First-principles data

Q: What does PBEsol on HSE06 geometries give for an Al$_\text{Ga}$-F$_\text{i}$ pair in InGaZnO$_4$ (indium gallium zinc oxide) (space group P2/m, no. 10) (Ga and Zn ordered in rows, charge +2, spin 3/2, about C1 symmetry, nucleus: In with 6 O at 2.13 to 2.27 Å, 3.31 Å from the atom with the most spin) (remark: the isotropic part lacks core polarization)?
A: The isotropic ¹¹⁵In hyperfine coupling a is -5.77 MHz and the axial ¹¹⁵In hyperfine coupling b (A∥ = a + 2b) is -0.15 MHz.

Q: What does DFT-r2SCAN give for an In atom (with a share of the trapped electrons; neighbours O at 2.17, 2.30, 2.33, 2.36 and 2.43 Å; nearest metal Ga at 2.76 Å; 2.96 Å from the defect) at interstitial H (charge -1; as a hydroxyl; nearest metals Zn at 2.5 Å, Ga at 2.8 Å, In at 2.8 Å, In at 3.0 Å and In at 3.0 Å) in amorphous In-Ga-Zn oxide (In:Ga:Zn = 2:1:1) (remark: such values missed their lab check, which had only other elements; a learned potential made the glass; it may ionize in a larger cell; metals trap two of the electrons, and in HSE06 such forms are almost never as stable as charge +1)?
A: The quadrupole coupling C_Q of ¹¹⁵In is -240 MHz and the field-gradient asymmetry η is 0.42.

Q: What does B3LYP-D4/C-PCM give for the fourth intermediate in the aqueous cleavage of the Si-O bond of Si(OSiH3)2(OH)-OSiH3 (a cluster model of SiO2) by NH3 (3 further explicit waters, etchant at 1 mol/L, associative path; at this point: adduct)?
A: The Si-O distance (bond to the leaving group) is 2.051 Å, the Si-N distance (new bond) is 1.968 Å and the angle between the new bond and the bond to the leaving group is 83 degrees.

Q: What does transition-state theory on ωB97M-V//r2SCAN+rVV10 give for the reaction N-H* + SiH(NMe2)3 → N-SiH(NMe2)2* + HNMe2 (first ligand exchange) on NH$_2$/H-terminated AlN(10-10), with one NH$_2$ per surface Al and one H per surface N (slab model with a 0.93 nm² lateral cell) (remark: r2SCAN+rVV10 missed its lab check on barriers; other bonds change too)?
A: The log10 of the rate constant of crossing the barrier in s⁻¹ (from the adsorbed state, 100 °C) is -6.9, the log10 of the rate constant of crossing the barrier in s⁻¹ (from the adsorbed state, 200 °C) is -2.9, the log10 of the rate constant of crossing the barrier in s⁻¹ (from the adsorbed state, 300 °C) is -0.3 and the log10 of the rate constant of crossing the barrier in s⁻¹ (from the adsorbed state, 400 °C) is 1.6.